- amorphous In-Ga-Zn oxide (In:Ga:Zn = 2:3:1), O atom (of a hydroxyl; neighbours In at 2.09 Å (which has 6 O), Ga at 2.15 Å (5 O), In at 2.29 Å (6 O); H at 0.978 Å; 0.98 Å from the defect) at interstitial H (charge +1; as a hydroxyl; nearest metals Ga at 2.5 Å, In at 2.6 Å, Ga at 2.7 Å, In at 2.9 Å and Ga at 2.9 Å): r2SCAN with a full core hole (remark: such values missed their lab check; a learned potential made the glass) change in oxygen K-edge X-ray absorption onset energy from that of the same atom without the defect 1.52 eV, O K-edge XAS spectral centroid relative to that of the same atom in the absence of the defect 1.15 eV
- cubic zinc monoselenide, Pt substituting for Zn (Pt_Zn): DFT-HSE06 300 K emission peak width (FWHM) for capture of a VBM hole by the -1 charge state 0.28 eV
- gas-phase dissociative ionization e⁻ + Ti(SMe)4 → Ti(SMe)3 + SMe⁺ (rearranged) + 2 e⁻: B2GP-PLYP-D3(BJ)//ωB97X-D3(BJ) (remark: not checked against measurements) thermochemical threshold Eth(0 K) 11.30 eV
- the aqueous equilibrium [Ce(C2H7O7P2)(H2O)7]³⁺ ⇌ [Ce(C2H6O7P2)(H2O)7]²⁺ + H⁺, ligand, in any protonation state: 1-hydroxyethane-1,1-diphosphonate: ωB97M-V/C-PCM//B3LYP-D4 with no outer waters and a literature proton hydration energy (remark: the same calculation in ωB97M-V/SMD missed its lab check) pKa value at 25 °C -12.4
- Sn on In's site with added F near the interface of amorphous HfO2 on amorphous In2O3, 0.3 Å into the amorphous In2O3 from interface 1: DFT-HSE06 (remark: one site in one model; not checked against measurements) F binding energy at fixed charge state q = +1 (free-atom reference, positive = bound) 2.05 eV
- periclase (magnesium monoxide), Pb substituting for Mg (Pb_Mg), q = +2, n_def = 1 × 10²⁰ cm⁻³, no scattering by free carriers: PBEsol (partly with r2SCAN force constants) + T-matrix and Boltzmann transport (remark: the same calculation in r2SCAN missed its lab check on dopants that give free carriers) LTC at 300 K with the defect modelled solely by its mass difference ΔM 41.7 W/m·K
- breaking of the Cd-S bond in a cluster model of CdS, Cd(OH)(H2O)2-SH, on reaction with H3PO4 in the aqueous phase, direct mechanism with no adduct intermediate, 3 additional explicit waters, etchant concentration 1 mol/L: ωB97M-V/SMD//B3LYP-D4 (remark: this method missed its lab check; the change with temperature is unreliable; the metal has fewer neighbors than in many solids, so may react far more easily than its film; the metal may hold too few waters; ωB97M-V's barriers on metals are below measured ones) Gibbs free energy barrier at 80 °C (largest rise from the reactants or any preceding minimum, including off-path minima) 47.4 kJ mol⁻¹, log10 of the Eyring rate constant per bond (s⁻¹) at 80 °C and 1 M etchant 5.9, Gibbs free energy barrier at 160 °C (largest rise from the reactants or any preceding minimum, including off-path minima) 46.0 kJ mol⁻¹, log10 of the Eyring rate constant per bond (s⁻¹) at 160 °C and 1 M etchant 7.4
- baddeleyite-type hafnium(IV) oxide, Al–Ca complex (Al_Hf–Ca_Hf), charge -3, atom: Ca with 7 O at 2.21 to 2.48 Å, part of the defect: r2SCAN ΔSCF (remark: such values missed their lab check, which had only other elements) ΔEB(Ca 2p) relative to Ca_Hf (q = -2) 0.12 eV, initial-state term of ΔEB(Ca 2p) (reference: Ca on the Hf site, defect charge -2) 0.13 eV, Ca 2p XPS shift due to final-state effects (referenced to calcium substituting for hafnium in the -2 charge state) -0.01 eV
- Σ7(321)[-111] symmetric tilt GB of CsCl-type RuAl with Mn replacing Al, solute concentration per unit boundary area: 1.0 nm⁻²: DFT-PBEsol (remark: not checked against measurements; the solute's site lies off the boundary plane) segregation energy relative to the equivalent site in bulk RuAl (negative if bound), most stable site 0.00 eV
- gaseous SCl3, name: sulfur trichloride: binary-encounter-Bethe (BEB) theory on G0W0 levels//ωB97X-D3(BJ) (remark: this method missed its lab check) σ_max (total electron-impact ionization) 14.1 Å²
- titanium disilicide [Cmcm], Cr substituting for Ti (Cr_Ti), chemical potentials bounded by the elemental phases or spontaneous vacancy formation, competing compounds not considered: optB86b-vdW on r2SCAN geometries (remark: not checked against measurements) heat of solution of bulk chromium at the Ti-rich limit 2.04 eV, heat of solution of bulk chromium at the Si-rich limit 0.35 eV
- Zr at an Pd site in a-Pd80Si20, sample mean, one value per site: RPBE on r2SCAN geometries (remark: not checked against measurements; a learned potential made the glass; some hops end in hardly any well; sites were chosen for an easy hop of the host's atom) migration barrier into a neighboring Pd vacancy 0.37 eV
- α-cristobalite SiO2(101) with 4.9 single silanols per nm², O atom (in C3H9O4Si; bonded to 2 O) of the adsorbed product of the step O-SiMe2(OMe)* + O3 → O-SiMe(OMe)(OOOMe)* (earlier: SiMe2(OMe)2 binds at O-H and loses OMe as MeOH), coverage 0.61 per nm²: r2SCAN ΔSCF on r2SCAN+rVV10 geometries (remark: its lab check passed, but had no case like this; the product may have lower forms; less sure, as electrons probably drifted into a level that the hole pulls down) BE(O 1s) relative to E_vac of the surface prior to adsorption (single-line experimental calibration) 540.89 eV, O 1s chemical shift referenced to the substrate's own O 1s line 2.92 eV, O 1s core-level shift from the substrate line (final-state part only) -0.47 eV
- elemental tantalum [P4_2/mnm], one sulfur atom captured by a single vacancy, most stable inequivalent Ta site, S coordinated by 8 Ta, vacancy formation included, S from H2S releasing H2: RPBE on rescaled r2SCAN geometries (remark: not checked against measurements) solution energy E_sol excluding zero-point energy 0.01 eV, E_sol incl. r2SCAN ZPE -0.08 eV
- indium gallium oxide (amorphous, 2 In per 1 Ga), In atom (bonded to 6 O; 3.37 Å from the defect) at an O vacancy (charge +2; the missing O was bonded to 2 In and 1 Ga; nearest metals Ga at 2.0 Å, In at 2.0 Å, In at 2.5 Å, In at 3.4 Å and In at 3.4 Å): DFT-r2SCAN (remark: such values missed their lab check, which had only other elements; a learned potential made the glass) C_Q(¹¹⁵In) 109 MHz, asymmetry parameter η of the electric field gradient tensor 0.37
- tungsten monocarbide [P-6m2], free-standing (11-20) slab, 3.06 nm thick,, 21 atomic layers thick, [0001] transport direction, T = 300 K: PBEsol + non-self-consistent spin-orbit coupling on rescaled r2SCAN geometries (remark: not checked against measurements; functionals differ widely on its moments) width-normalized ballistic conductance 12.3 G₀/nm, ballistic conductance per unit area 0.312 ×10¹⁵ S/m², (G_bal/A)/(G_bal/A)_bulk 1.30, conductivity normalised by its bulk value at the same constant τ 0.942
- indium zinc oxide (amorphous, 2 In per 1 Zn), O atom (bonded to 2 In and 1 Zn; to 3 In and 1 Zn without the defect; 1.93 Å from the defect) at an O vacancy (charge +2; the missing O was bonded to 4 In and 1 Zn; nearest metals In at 2.3 Å, In at 2.3 Å, Zn at 2.4 Å, In at 2.4 Å and In at 2.5 Å): DFT-r2SCAN (remark: not checked against measurements; a learned potential made the glass; without the cell's charged background, about 0.2 eV higher per unit of positive charge; with the core hole its sign may differ) initial-state oxygen 1s core-electron binding energy minus its mean value in the film without defects 0.08 eV, O 1s BE shift (initial state only, same atom, defective minus pristine) 0.20 eV
- p(2×2) asymmetric-dimer phase of clean Si0.5Ge0.5(100), O atom (bonded to 2 Si of the surface) of reacted O2 (split into O (on Si) and O (on Ge and Si)), at a coverage of 0.82/nm²: r2SCAN ΔSCF on r2SCAN+rVV10 geometries (remark: one random arrangement of the alloy; other products may be lower) BE(O 1s) relative to E_vac of the surface prior to adsorption (single-line experimental calibration) 535.81 eV
- Ga3AlP4 [P-43m], Se substituting for P (Se_P), chemically ordered alloy: DD-RSH-CAM + a hydrogenic model with r2SCAN's band mass (remark: this method missed its lab check) (+/0) charge transition level above the VBM 2.33 eV, (+/0) charge transition level below the CBM 0.04 eV
- β-Si3N4(0001) functionalized with 6.0 NH2 and 6.0 NH per square nanometer, reaction N-Zr(C5H5)(NH2)(NMe2)* + NH3 → N-Zr(C5H5)(NH2)2* + HNMe2 (co-reactant's ligand exchange; following N-H* + ZrCp(NMe2)3 → N-Zr(C5H5)(NMe2)2* + HNMe2 and then N-Zr(C5H5)(NMe2)2* + NH3 → N-Zr(C5H5)(NH2)(NMe2)* + HNMe2; the grafted Zr is bonded to one NH of the surface), 1.50 nm² supercell: r2SCAN+rVV10 (remark: not checked against measurements) adsorption energy prior to reaction (negative values indicate binding) -0.41 eV, ΔE_rxn (separated reactants → separated products) 0.34 eV, net energy change from isolated reactants to isolated products at the most favorable site examined 0.19 eV, reaction energy ΔEr before product desorption, referenced to the separated reactants 0.07 eV, ΔE_des (gaseous product) 0.27 eV
- Zr dopant on the Hf site at the 180° (110) domain wall in orthorhombic Pca2_1 HfO2, DW with inverted tetragonal pattern and registered polar layers, defect charge 0, at (0, 0, 0) in non-polar parent-cell coordinates, wall area per defect 73 Å²: PBEsol on r2SCAN+rVV10 geometries (remark: not checked against measurements) defect–domain-wall binding energy (positive = attractive) 0.000 eV, absolute energy difference between the two domains 0.001 eV
- phosphorus-doped oxide (PSG) with 1 P per 8 Si (Si32P4O74 cell), reaction P=O + HCl → P(Cl)-OH of one molecule with one P=O bond, double bond of 1.45 Å with low transition-state and product energies, the attacked P in 4-fold O coordination, the double-bonded O in 1-fold P coordination: r2SCAN+rVV10 (remark: the glass is a bond-switching model; a higher saddle may lie on the way) calculated Γ-point band gap of the cell at the transition state 4.74 eV
- initially bare tetragonal SrTiO3(001), TiO2-ended, after adsorbing 9.9 HF per nm², 1.21 nm² cell: HSE06//r2SCAN+rVV10 (remark: a rebuilt layer, which a real surface needn't reach) valence-band maximum (VBM) of the upper half-slab on the absolute vacuum scale -8.11 eV, E_CBM − E_vac for the slab's top half -4.62 eV
- wurtzite gallium mononitride [P6_3mc], Al–Li complex (Al_Ga–Li_Ga), total magnetization (μB): 1 for q = -1, 0 for q = -2: DFT-r2SCAN (remark: this method missed its lab check) (−/2−) charge transition level above the VBM 0.70 eV, (−/2−) charge transition level below the CBM 1.66 eV
- the reaction Co(CH2CHCH2)(CO)3* → Co(CH2CHCH)(CO)3* + H* on Si-terminated CoSi2(111) precovered with 6.1 Co per nm², 1.49 nm² cell: RPBE//rev-vdW-DF2 (remark: it binds differently on the clean surface; further bonds break past the saddle) transition-state energy relative to that on the clean surface, both referenced to the gas phase -0.69 eV
- Al(C2H5)3* → Al(C2H5)2* + C2H5* on Al-terminated Al3Ta(110) with 17.2 preadsorbed Al atoms/nm², surface cell area 1.4 nm²: optB88-vdW//rev-vdW-DF2 (remark: the same calculation in rev-vdW-DF2 missed its lab check on clean surfaces' barriers; the surface itself rearranges) activation energy from the adsorbed reactant 0.16 eV, apparent activation energy relative to the gas-phase reactant -0.91 eV
- zircon-type ZrSiO4, La–N complex (La_Zr–N_O), ground-state structure at each charge state q: DFT-HSE06 (remark: the pair may not be bound; not checked against measurements) formation energy relative to the unstrained crystal at -1.5% hydrostatic volume strain, charge -2, Fermi energy at the valence band edge 458 meV, formation energy relative to the unstrained crystal at +1.5% hydrostatic volume strain, charge -2, Fermi energy at the valence band edge -454 meV, strain-induced shift in formation energy under -2% in-plane biaxial strain on (001), q = -2, EF = E_VBM 765 meV, strain-induced shift in formation energy under +2% in-plane biaxial strain on (001), q = -2, EF = E_VBM -690 meV, change in defect formation energy at -1% strain under uniaxial stress along [100] for charge state -2, most favorable orientation, Fermi level at the VBM 172 meV, change in defect formation energy at +1% strain under uniaxial stress along [100] for charge state -2, most favorable orientation, Fermi level at the VBM -174 meV
- planar-constrained hexagonal h-GaN with 8.33% of the cations replaced by Zn and 8.33% by Si, εxx = εyy = +2% referred to the wurtzite phase's (0001) plane, one SQS realization, Ga40Zn4Si4N48: DFT-PBEsol (remark: not checked against measurements) energy relative to the wurtzite film 433.0 meV per formula unit
- rutile tin(IV) oxide [P4_2/mnm], Sb–Zn complex (Sb_Sn–Zn_Sn), charge 0, spin 1/2, about Cs symmetry, nucleus: Zn with 6 O at 2.05 to 2.27 Å, part of the defect, 2.27 Å from the atom with the most spin: DD-PBE0 on HSE06 geometries (remark: the isotropic part lacks core polarization) isotropic part of the zinc-67 hyperfine coupling -4.82 MHz, axial hyperfine parameter b(⁶⁷Zn) (where A∥ = a + 2b) -0.19 MHz
- indium zinc oxide (amorphous, 5 In per 1 Zn), O atom (bonded to 3 In and 1 Zn; 3.70 Å from the defect) at an O vacancy (charge +2; the missing O was bonded to 2 In and 2 Zn; nearest metals Zn at 2.3 Å, In at 2.4 Å, In at 2.4 Å, Zn at 2.7 Å and In at 3.8 Å): HSE06 on r2SCAN geometries (remark: such values missed their lab check; a learned potential made the glass; the sign means little, as η is near 1) ¹⁷O C_Q -3.25 MHz
- boron nitride [F-43m], Be substituting for B (Be_B), charge -1, atom: N with 3 B at 1.52 Å and 1 Be at 1.65 Å, 1.6 Å from the defect: HSE06 ΔSCF on r2SCAN geometries (remark: such values missed their lab check) N 1s core-level shift relative to the perfect crystal -1.68 eV
- diamond (carbon), Al–Sn complex (Al_C–Sn_C), charge 0, spin 1/2, about Cs symmetry, nucleus: C with 2 C at 1.45 Å, 1 Al at 1.76 Å and 1 Sn at 2.13 Å, with the most spin: DD-PBE0 on HSE06 geometries isotropic ¹³C hyperfine coupling constant 121 MHz, ¹³C anisotropic hyperfine parameter b (A∥ = a + 2b) 44.4 MHz, net unpaired spin inside the atomic Voronoi polyhedron 0.378 electrons